First-principles data

the aqueous cleavage of the Si-N bond of Si(NHSiH3)2(NH2)-NH2 (a cluster model of silicon nitride) by H2PO4⁻, 3 further explicit waters, etchant at 1 mol/L, associative path by ωB97M-V/SMD//B3LYP-D4 (remark: this method missed its lab check) → electronic energy of TS3 (Si-N bond cleavage) relative to the separated reactants -75.7 kJ mol⁻¹, electronic energy of the exit-channel complex relative to the separated-reactant asymptote -118.9 kJ mol⁻¹
HF2⁻-mediated Ge–O bond scission in the GeO2 model cluster Ge(OH)3-OGe(OH)3 in water, 6 additional explicit water molecules, 1 M etchant, associative mechanism by ωB97M-V/SMD//B3LYP-D4 (remark: this method missed its lab check; the vibrations don't confirm a saddle) → electronic energy of TS3 (Ge-O bond cleavage) relative to the separated reactants -65.2 kJ mol⁻¹